Computed values

r²SCAN gives Ba$_{7}$EuIr$_{2}$O$_{12}$ (R32) a number of electrons in occupied 5d states per Ir atom of 6.9, an Ir 5d-band center vs. VBM (occupied states) of -3.04 eV, a number of electrons in occupied 2p states per O atom of 5.1 and an O 2p-band center vs. VBM (occupied states) of -3.15 eV.
r²SCAN gives La$_{21}$Fe$_{8}$C$_{12}$Sb$_{7}$ (Fm$\bar{3}$m) a number of electrons in occupied 5d states per La atom of 2.1, an occupied La 5d band centre relative to E$_{F}$ of -2.09 eV, a number of electrons in occupied 4f states per La atom of 0.2, an occupied La 4f band centre relative to E$_{F}$ of -1.77 eV, a number of electrons in occupied 3d states per Fe atom of 6.6 and an occupied Fe 3d band centre relative to E$_{F}$ of -2.60 eV.